trigonal HfWN (11-20) (P3m1), 4.7 Å slab by r2SCAN meta-GGA → surface energy 2.4 J/m²
trigonal Y3Pd2Zn (10-10) (P-3m1), 12.8 Å slab by GGA-PBEsol → surface energy 1.2 J/m²
LaY3Sc4O12 (Pm), Al substituting for Sc (site 2 of 2), 1 in 8 by GGA-PBEsol → theoretical largest E_g near the Fermi energy 4.306 eV, theoretical energy gap between occupied and unoccupied states 4.306 eV
Co2Ni (I41/amd), (001) surface, 10.3 Å film by r2SCAN+rVV10 (remark: doubtful: it includes the strain energy of another functional's geometry) → surface energy 2.8 J/m²
Ta2WMn (P4/mmm) by r2SCAN meta-GGA → min. optical phonon freq. at Γ (imag. as negative) 102.5 1/cm
monoclinic CuAgCd4Ga2Se8 (Pm) by GGA-PBEsol (remark: doubtful: the gap is so narrow that the bands may be inverted) → average electron effective mass 0.04 mₑ
tetragonal Ti4Rh5Al (110) (P4/mmm), 8.2 Å slab by DFT-LDA → electronic density of states near the Fermi level (within about 0.2 eV) 0.980 states/eV per atom
orthorhombic Ag2H2F5 (010) (Immm), 7.2 Å slab by HSE03 → work function 7.8 eV